Computed values

With PBEsol, we obtain for trigonal ordered K<sub>0.5</sub>Li<sub>0.5</sub>S (P3m1, #156) a reciprocal of the direction-averaged inverse hole effective mass of 1.123 m_0. With vdW-DF-cx, we obtain for monoclinic B<sub>2</sub>N<sub>3</sub>Sc (Cm, #8) a calculated minimum vertical band gap of 0.579 eV. With r2SCAN, we obtain for 6H-SiC (P63mc) (+1% biaxial strain in the (0001) plane) a reciprocal of the direction-averaged inverse hole effective mass of 0.567 m_0. Experimentally, unstrained SiC (6H, P63mc) has a hole mass of 1 m_e. With PBEsol, we obtain for hexagonal molybdenum phosphide (P-6m2, #187) a unit cell dimension a of 3.211 angstrom, a unit-cell edge length c of 3.173 angstrom, a crystallographic density D<sub>x</sub> of 7.440 g/cm3, a mean distance to the closest neighbouring atom of 2.440 angstrom and a shortest interatomic distance involving Mo of 2.440 angstrom. When it is measured, a = 3.23, c = 3.2 Å (WC type) and the density is 7.5 g/cm³.